First-principles data

Task: estimate the DFT-PBEsol result for Mg2AgGaSe4 (I-42m).
Answer: energy at which optical absorption first reaches 10 per micrometre 2.474 eV, R at 589 nm 24.94 %, RI at 589 nm 2.976, 589 nm extinction coefficient 0.222, RI at 193 nm 2.325 and 193 nm extinction coefficient 2.046

Q: What does DFT-PBEsol give for Ag₂AuVTe₄ (#111)?
A: The energy at which optical absorption first reaches 10 per micrometre is 1.169 eV, the R at 589 nm is 33.76 %, the RI at 589 nm is 2.419, the 589 nm extinction coefficient is 1.708, the RI at 193 nm is 2.028 and the 193 nm extinction coefficient is 2.021.

Q: What does QSGW give for macedonite (PbTiO₃)?
A: The energy at which optical absorption first reaches 10 per micrometre is 5.672 eV, the R at 589 nm is 15.17 %, the RI at 589 nm is 2.276, the 589 nm extinction coefficient is 0.000, the RI at 193 nm is 3.259 and the 193 nm extinction coefficient is 0.898.
When it is measured, the refractive index is 2.668 (ceramic, at 633 nm).

Q: What does DFT-r2SCAN give for Na2LaReN4 (C2)?
A: The energy at which optical absorption first reaches 10 per micrometre is 2.627 eV, the R at 589 nm is 22.41 %, the RI at 589 nm is 2.798, the 589 nm extinction coefficient is 0.008, the RI at 193 nm is 2.250 and the 193 nm extinction coefficient is 0.977.

Q: What does PBE0 give for K₂NaLiAg₄I₈ (#16)?
A: The energy at which optical absorption first reaches 10 per micrometre is 4.602 eV, the R at 589 nm is 10.31 %, the RI at 589 nm is 1.946, the 589 nm extinction coefficient is 0.000, the RI at 193 nm is 2.268 and the 193 nm extinction coefficient is 0.651.

Task: estimate the MN15 result for Cu₂ZnZrSe₄ (#121).
Answer: energy at which optical absorption first reaches 10 per micrometre 4.135 eV, R at 589 nm 21.75 %, RI at 589 nm 2.748, 589 nm extinction coefficient 0.000, RI at 193 nm 2.069 and 193 nm extinction coefficient 1.586

Task: estimate the DFT-HSE06 result for Cu₂TiF₆ (#162).
Answer: energy at which optical absorption first reaches 10 per micrometre 2.496 eV, R at 589 nm 11.48 %, RI at 589 nm 2.025, 589 nm extinction coefficient 0.000, RI at 193 nm 1.569 and 193 nm extinction coefficient 0.042

Task: estimate the WC result for Al₄Ga₂AsP₅ (#1).
Answer: energy at which optical absorption first reaches 10 per micrometre 2.744 eV, R at 589 nm 32.28 %, RI at 589 nm 3.631, 589 nm extinction coefficient 0.004, RI at 193 nm 1.175 and 193 nm extinction coefficient 2.684

Task: estimate the MS-B86bl result for Li2Cu6ZrTiTe8 (F-43m).
Answer: energy at which optical absorption first reaches 10 per micrometre 1.804 eV, R at 589 nm 38.98 %, RI at 589 nm 3.900, 589 nm extinction coefficient 1.248, RI at 193 nm 2.040 and 193 nm extinction coefficient 1.893

Q: What does DFT-PBEsol give for Cu2Ga2TeS3 (C2)?
A: The energy at which optical absorption first reaches 10 per micrometre is 1.768 eV, the R at 589 nm is 35.11 %, the RI at 589 nm is 3.573, the 589 nm extinction coefficient is 1.054, the RI at 193 nm is 2.011 and the 193 nm extinction coefficient is 2.254.

Q: What does DFT-HSE06 give for InAl₃GaSb₅ (#8)?
A: The energy at which optical absorption first reaches 10 per micrometre is 2.258 eV, the R at 589 nm is 37.57 %, the RI at 589 nm is 4.143, the RI at 193 nm is 0.921 and the 193 nm extinction coefficient is 2.427.

Q: What does HISS give for delafossite AgAlO₂ (#166)?
A: The energy at which optical absorption first reaches 10 per micrometre is 5.000 eV, the R at 589 nm is 13.07 %, the RI at 589 nm is 2.133, the 589 nm extinction coefficient is 0.000, the RI at 193 nm is 2.461 and the 193 nm extinction coefficient is 1.999.

Q: What does TPSS give for wurtzite AlAs?
A: The energy at which optical absorption first reaches 10 per micrometre is 3.010 eV, the R at 589 nm is 30.70 %, the RI at 589 nm is 3.485, the 589 nm extinction coefficient is 0.014, the RI at 193 nm is 1.111 and the 193 nm extinction coefficient is 2.624.
Experiment gives AlAs (F-43m) a refractive index of 3.2 (300 K).

Q: What does r2SCANh give for Pd₂SiGeSe₆ (#8)?
A: The energy at which optical absorption first reaches 10 per micrometre is 2.351 eV, the R at 589 nm is 32.36 %, the RI at 589 nm is 3.634, the 589 nm extinction coefficient is 0.131, the RI at 193 nm is 2.226 and the 193 nm extinction coefficient is 1.758.

Task: estimate the DFT-HSE06 result for pyrite-type SnO2 (Pa-3).
Answer: energy at which optical absorption first reaches 10 per micrometre 4.645 eV, R at 589 nm 12.56 %, RI at 589 nm 2.098, RI at 193 nm 2.298 and 193 nm extinction coefficient 0.362
When SnO2 (P42/mnm) is measured, the refractive index is 2.1.

Q: What does DFT-r2SCAN give for FeOs3In12 (Amm2)?
A: The energy at which optical absorption first reaches 10 per micrometre is 1.031 eV, the R at 589 nm is 46.33 %, the RI at 589 nm is 4.729, the 589 nm extinction coefficient is 1.557, the RI at 193 nm is 0.950 and the 193 nm extinction coefficient is 2.516.